Calculated properties

polar Pca2₁ phase of ZrO2 with 18.8 cat.% Yb and compensating vacancies on 4.69% of O sites, stress-free, one quasi-random Zr26Yb6O61 cell, single domain, axis 1 the long one and 3 along the polarization as counted from fluorite by LDA (remark: not checked against measurements; the polar phase is strongly distorted) → elastic stiffness constant C11 342 GPa, elastic stiffness constant C22 405 GPa, elastic stiffness constant C33 380 GPa, elastic stiffness constant C23 139 GPa, elastic stiffness constant C13 107 GPa, elastic stiffness constant C12 141 GPa
wurtzite-type Al0.75Sc0.25N with boron substituted on 8.33% of the cation sites, (0001) film at -2% biaxial strain, one quasi-random Al32Sc12B4N48 cell, single domain by LDA (remark: not checked against measurements) → elastic stiffness constant C11 312 GPa, elastic stiffness constant C12 157 GPa, elastic stiffness constant C13 128 GPa, elastic stiffness constant C33 275 GPa, elastic stiffness constant C44 83 GPa
Pca2₁ Hf0.5Zr0.5O2 with an uncompensated oxygen-vacancy concentration of 1.56% of the O sublattice, (001) film at +2% biaxial strain, one quasi-random Hf16Zr16O63 cell, single domain, axis 1 the long one and 3 along the polarization as counted from fluorite by r2SCAN (remark: not checked against measurements) → elastic stiffness constant C11 233 GPa, elastic stiffness constant C22 363 GPa, elastic stiffness constant C33 342 GPa, elastic stiffness constant C23 104 GPa, elastic stiffness constant C13 60 GPa, elastic stiffness constant C12 68 GPa
wurtzite-structure GaN containing 8.33 at.% magnesium and 8.33 at.% titanium relative to total cations, (0001) film at 0% biaxial strain, one quasi-random Ga40Mg4Ti4N48 cell, single domain by LDA (remark: not checked against measurements) → elastic stiffness constant C11 332 GPa, elastic stiffness constant C12 139 GPa, elastic stiffness constant C13 109 GPa, elastic stiffness constant C33 343 GPa, elastic stiffness constant C44 86 GPa
wurtzite-structure GaN containing 25 at.% magnesium and 12.5 at.% tantalum relative to total cations, stress-free, one quasi-random Ga30Mg12Ta6N48 cell, single domain by r²SCAN+rVV10 (remark: not checked against measurements) → elastic stiffness constant C11 285 GPa, elastic stiffness constant C12 123 GPa, elastic stiffness constant C13 102 GPa, elastic stiffness constant C33 262 GPa, elastic stiffness constant C44 77 GPa
wurtzite-structure Al0.75Sc0.25N containing 2.08 at.% calcium and 2.08 at.% hafnium relative to total cations, stress-free, one quasi-random Al34Sc12HfCaN48 cell, single domain by LDA (remark: not checked against measurements) → elastic stiffness constant C11 312 GPa, elastic stiffness constant C12 153 GPa, elastic stiffness constant C13 136 GPa, elastic stiffness constant C33 223 GPa, elastic stiffness constant C44 98 GPa
HfO2 (Pca2₁) doped with Si at 6.25% of the cation sublattice, (001) film at +1% biaxial strain, one quasi-random Hf30Si2O64 cell, single domain, axis 1 the long one and 3 along the polarization as counted from fluorite by PBEsol (remark: not checked against measurements; the polar phase is strongly distorted) → elastic stiffness constant C11 239 GPa, elastic stiffness constant C22 362 GPa, elastic stiffness constant C33 367 GPa, elastic stiffness constant C23 132 GPa, elastic stiffness constant C13 80 GPa, elastic stiffness constant C12 97 GPa
polar Pca2₁ phase of ZrO2 with 6.25 cat.% In and compensating vacancies on 1.56% of O sites, (111) film at 0% biaxial strain, one quasi-random Zr30In2O63 cell, single domain, axis 1 the long one and 3 along the polarization as counted from fluorite by r²SCAN+rVV10 (remark: not checked against measurements) → elastic stiffness constant C11 357 GPa, elastic stiffness constant C22 378 GPa, elastic stiffness constant C33 377 GPa, elastic stiffness constant C23 129 GPa, elastic stiffness constant C13 112 GPa, elastic stiffness constant C12 144 GPa
polar Pca2₁ phase of Hf0.5Zr0.5O2 with 6.25 cat.% Al and compensating vacancies on 1.56% of O sites, (111) film at 0% biaxial strain, one quasi-random Hf15Zr15Al2O63 cell, single domain, axis 1 the long one and 3 along the polarization as counted from fluorite by r²SCAN+rVV10 (remark: not checked against measurements) → elastic stiffness constant C11 327 GPa, elastic stiffness constant C22 392 GPa, elastic stiffness constant C33 397 GPa, elastic stiffness constant C23 132 GPa, elastic stiffness constant C13 99 GPa, elastic stiffness constant C12 128 GPa
wurtzite AlN with Zn on 8.33% of the cation sites and Zr on 8.33% of the cation sites, (0001) film at +1% biaxial strain, one quasi-random Al40Zn4Zr4N48 cell, single domain by r²SCAN+rVV10 (remark: not checked against measurements) → elastic stiffness constant C11 344 GPa, elastic stiffness constant C12 132 GPa, elastic stiffness constant C13 114 GPa, elastic stiffness constant C33 296 GPa, elastic stiffness constant C44 109 GPa
wz-AlN with Zr and compensating vacancies on 6.25% and 2.08% of the cation lattice sites, respectively, (0001) film at -2% biaxial strain, one quasi-random Al44Zr3N48 cell, single domain by LDA (remark: not checked against measurements) → elastic stiffness constant C11 387 GPa, elastic stiffness constant C12 172 GPa, elastic stiffness constant C13 122 GPa, elastic stiffness constant C33 342 GPa, elastic stiffness constant C44 97 GPa
wurtzite GaN with Lu on 8.33% of the cation sites, (0001) film at +2% biaxial strain, one quasi-random Ga44Lu4N48 cell, single domain by LDA (remark: not checked against measurements) → elastic stiffness constant C11 303 GPa, elastic stiffness constant C12 113 GPa, elastic stiffness constant C13 102 GPa, elastic stiffness constant C33 307 GPa, elastic stiffness constant C44 92 GPa
wurtzite AlN with As on 8.33% of the anion sites, stress-free, Al48N44As4 cell, single domain by HSE06 (remark: not checked against measurements) → elastic stiffness constant C11 357 GPa, elastic stiffness constant C12 131 GPa, elastic stiffness constant C13 95 GPa, elastic stiffness constant C33 364 GPa, elastic stiffness constant C44 106 GPa
polar Pca2₁ phase of Hf0.5Zr0.5O2 with 6.25 cat.% Sr and compensating vacancies on 3.12% of O sites, stress-free, one quasi-random Hf15Zr15Sr2O62 cell, single domain, axis 1 the long one and 3 along the polarization as counted from fluorite by LDA (remark: not checked against measurements) → elastic stiffness constant C11 372 GPa, elastic stiffness constant C22 353 GPa, elastic stiffness constant C33 354 GPa, elastic stiffness constant C23 121 GPa, elastic stiffness constant C13 128 GPa, elastic stiffness constant C12 154 GPa
wz-AlN with Sc on 16.7% of all cation sites, ordered into alternate cation layers along c, stress-free, Al40Sc8N48 cell, single domain by r²SCAN+rVV10 → elastic stiffness constant C11 353 GPa, elastic stiffness constant C12 143 GPa, elastic stiffness constant C13 123 GPa, elastic stiffness constant C33 299 GPa, elastic stiffness constant C44 106 GPa
ZrO2 (Pca2₁) doped with Ge at 6.25% of the cation sublattice, (111) film at +2% biaxial strain, one quasi-random Zr30Ge2O64 cell, single domain, axis 1 the long one and 3 along the polarization as counted from fluorite by r²SCAN+rVV10 (remark: not checked against measurements; the polar phase is strongly distorted) → elastic stiffness constant C11 240 GPa, elastic stiffness constant C22 355 GPa, elastic stiffness constant C33 367 GPa, elastic stiffness constant C23 121 GPa, elastic stiffness constant C13 66 GPa, elastic stiffness constant C12 89 GPa
polar orthorhombic (Pca21) HfO2 with N on 6.25% of the anion sites and compensating vacancies on 3.12% of the O sites, stress-free, Hf32O58N4 cell, single domain, axis 1 the long one and 3 along the polarization as counted from fluorite by LDA (remark: not checked against measurements) → elastic stiffness constant C11 388 GPa, elastic stiffness constant C22 440 GPa, elastic stiffness constant C33 432 GPa, elastic stiffness constant C23 152 GPa, elastic stiffness constant C13 126 GPa, elastic stiffness constant C12 163 GPa
wurtzite-type AlN with lanthanum substituted on 8.33% of the cation sites, (0001) film at +3% biaxial strain, one quasi-random Al44La4N48 cell, single domain by PBEsol (remark: not checked against measurements) → elastic stiffness constant C11 274 GPa, elastic stiffness constant C12 98 GPa, elastic stiffness constant C13 104 GPa, elastic stiffness constant C33 240 GPa, elastic stiffness constant C44 100 GPa
Hf0.5Zr0.5O2 (Pca2₁) doped with Ti at 6.25% of the cation sublattice, (001) film at +1% biaxial strain, one quasi-random Hf15Zr15Ti2O64 cell, single domain, axis 1 the long one and 3 along the polarization as counted from fluorite by r2SCAN (remark: not checked against measurements) → elastic stiffness constant C11 241 GPa, elastic stiffness constant C22 373 GPa, elastic stiffness constant C33 368 GPa, elastic stiffness constant C23 112 GPa, elastic stiffness constant C13 60 GPa, elastic stiffness constant C12 77 GPa
polar orthorhombic (Pca21) ZrO2 with Gd on 6.25% of the cation sites and compensating vacancies on 1.56% of the O sites, (111) film at +1% biaxial strain, one quasi-random Zr30Gd2O63 cell, single domain, axis 1 the long one and 3 along the polarization as counted from fluorite by r²SCAN+rVV10 (remark: not checked against measurements) → elastic stiffness constant C11 327 GPa, elastic stiffness constant C22 371 GPa, elastic stiffness constant C33 376 GPa, elastic stiffness constant C23 126 GPa, elastic stiffness constant C13 101 GPa, elastic stiffness constant C12 131 GPa
wurtzite AlN with Zr on 6.25% of the cation sites and compensating vacancies on 2.08% of the cation sites, stress-free, one quasi-random Al44Zr3N48 cell, single domain by r2SCAN (remark: not checked against measurements) → elastic stiffness constant C11 368 GPa, elastic stiffness constant C12 141 GPa, elastic stiffness constant C13 109 GPa, elastic stiffness constant C33 318 GPa, elastic stiffness constant C44 114 GPa
GaN in the wurtzite structure, (0001) film at -2% biaxial strain, single domain by PBEsol (remark: not checked against measurements) → elastic stiffness constant C11 377 GPa, elastic stiffness constant C12 158 GPa, elastic stiffness constant C13 102 GPa, elastic stiffness constant C33 425 GPa, elastic stiffness constant C44 88 GPa
polar Pca2₁ phase of HfO2 with 6.25 cat.% Fe and compensating vacancies on 1.56% of O sites, stress-free, one quasi-random Hf30Fe2O63 cell, single domain, axis 1 the long one and 3 along the polarization as counted from fluorite by PBEsol (remark: not checked against measurements) → elastic stiffness constant C11 335 GPa, elastic stiffness constant C22 369 GPa, elastic stiffness constant C33 372 GPa, elastic stiffness constant C23 119 GPa, elastic stiffness constant C13 97 GPa, elastic stiffness constant C12 125 GPa
ZrO2 (Pca2₁) doped with Ce at 6.25% of the cation sublattice, (001) film at 0% biaxial strain, one quasi-random Zr30Ce2O64 cell, single domain, axis 1 the long one and 3 along the polarization as counted from fluorite by r²SCAN+rVV10 (remark: not checked against measurements) → elastic stiffness constant C11 363 GPa, elastic stiffness constant C22 381 GPa, elastic stiffness constant C33 369 GPa, elastic stiffness constant C23 128 GPa, elastic stiffness constant C13 112 GPa, elastic stiffness constant C12 145 GPa
polar orthorhombic (Pca21) HfO2, (011) film at -2% biaxial strain, single domain, axis 1 the long one and 3 along the polarization as counted from fluorite by LDA (remark: not checked against measurements) → elastic stiffness constant C11 481 GPa, elastic stiffness constant C22 452 GPa, elastic stiffness constant C33 416 GPa, elastic stiffness constant C23 157 GPa, elastic stiffness constant C13 160 GPa, elastic stiffness constant C12 205 GPa
polar Pca2₁ phase of Hf0.5Zr0.5O2 with 6.25 cat.% La and compensating vacancies on 1.56% of O sites, (111) film at -1% biaxial strain, one quasi-random Hf15Zr15La2O63 cell, single domain, axis 1 the long one and 3 along the polarization as counted from fluorite by r2SCAN (remark: not checked against measurements) → elastic stiffness constant C11 361 GPa, elastic stiffness constant C22 365 GPa, elastic stiffness constant C33 372 GPa, elastic stiffness constant C23 124 GPa, elastic stiffness constant C13 115 GPa, elastic stiffness constant C12 143 GPa
wurtzite-type Al0.67Sc0.33N with lanthanum substituted on 8.33% of the cation sites, stress-free, one quasi-random Al28Sc16La4N48 cell, single domain by r²SCAN+rVV10 (remark: not checked against measurements) → elastic stiffness constant C11 254 GPa, elastic stiffness constant C12 139 GPa, elastic stiffness constant C13 121 GPa, elastic stiffness constant C33 213 GPa, elastic stiffness constant C44 81 GPa
Pca2_1 HfO2:(Gd,Si) with 6.25% Gd and 3.12% Si on the cation sublattice and 1.56% charge-compensating V_O on the O sublattice, stress-free, one quasi-random Hf29Gd2SiO63 cell, single domain, axis 1 the long one and 3 along the polarization as counted from fluorite by LDA (remark: not checked against measurements) → elastic stiffness constant C11 362 GPa, elastic stiffness constant C22 387 GPa, elastic stiffness constant C33 386 GPa, elastic stiffness constant C23 133 GPa, elastic stiffness constant C13 127 GPa, elastic stiffness constant C12 149 GPa
Hf0.5Zr0.5O2 (Pca2₁) doped with Ti at 18.8% of the cation sublattice, stress-free, one quasi-random Hf13Zr13Ti6O64 cell, single domain, axis 1 the long one and 3 along the polarization as counted from fluorite by r²SCAN+rVV10 (remark: not checked against measurements) → elastic stiffness constant C11 220 GPa, elastic stiffness constant C22 358 GPa, elastic stiffness constant C33 347 GPa, elastic stiffness constant C23 94 GPa, elastic stiffness constant C13 28 GPa, elastic stiffness constant C12 65 GPa
cation-codoped polar orthorhombic HfO2 containing Ba (6.25% of cation sites) and Mo (6.25% of cation sites), stress-free, one quasi-random Hf28Ba2Mo2O64 cell, single domain, axis 1 the long one and 3 along the polarization as counted from fluorite by LDA (remark: not checked against measurements) → elastic stiffness constant C11 333 GPa, elastic stiffness constant C22 365 GPa, elastic stiffness constant C33 347 GPa, elastic stiffness constant C23 140 GPa, elastic stiffness constant C13 113 GPa, elastic stiffness constant C12 144 GPa
wurtzite-structure ZnO containing 4.17 at.% sodium and 4.17 at.% scandium relative to total cations, stress-free, one quasi-random Zn44Na2Sc2O48 cell, single domain by PBEsol (remark: not checked against measurements) → elastic stiffness constant C11 192 GPa, elastic stiffness constant C12 119 GPa, elastic stiffness constant C13 105 GPa, elastic stiffness constant C33 191 GPa, elastic stiffness constant C44 35 GPa
polar Pca2₁ phase of ZrO2 with 3.12 cat.% Ba and compensating vacancies on 1.56% of O sites, (111) film at -1% biaxial strain, one quasi-random Zr31BaO63 cell, single domain, axis 1 the long one and 3 along the polarization as counted from fluorite by PBEsol (remark: not checked against measurements) → elastic stiffness constant C11 368 GPa, elastic stiffness constant C22 343 GPa, elastic stiffness constant C33 339 GPa, elastic stiffness constant C23 115 GPa, elastic stiffness constant C13 116 GPa, elastic stiffness constant C12 146 GPa